First-principles data

r²SCAN+rVV10 run on α-tantalum finished: density of electronic states g(E) within roughly 0.4 eV on either side of the Fermi level = 1.245 states/eV per atom
DFT-PBE run on GaIn3P4 [#115], neutral P vacancy (next to 4 In), biaxially strained by +1.6% in the (001) plane (ordered-cell indices), supercell of 32 atoms, chemical potentials of the pure elements finished: ΔEf = 2.4 eV
DFT (r2SCAN) run on Li2HfF6 [P-31m], (10-10) surface, 17.2 Å film finished: electron affinity χ = 0.9 eV
PBEsol+D3(BJ)+SOC run on 4H-germanium(0001) surface, slab thickness 6.6 Å, H-passivated finished: ionisation energy = 4.5 eV